| formula | space group | observed | method | formation enthalpy [eV per atom] |
|---|---|---|---|---|
| Sc6Rh8Pb3 | P-3m1 | - | r2SCAN | -0.81 |
| V11Sc3C12 | Cm, monoclinic | - | r2SCAN | -0.42 |
| hcp Cd | - | Cd (α): formation enthalpy = -0.14 kcal/mol (298 K, relative to γ-Cd) | r2SCAN | 0.00 |
| NiP4 | P21/c, monoclinic | - | r2SCAN | -0.22 |
| NaSrTiTaN4 | P4/nmm | - | r2SCAN | -1.30 |
| GeAs | R-3, rhombohedral | - | r2SCAN | -0.03 |
| AlW(PO4)3 | R-3 | - | r2SCAN | -2.50 |
| 6R-TaS2 | - | TaS2 (phase not stated): formation enthalpy = -84.6 kcal/mol (298 K) | r²SCAN+rVV10 | -1.20 |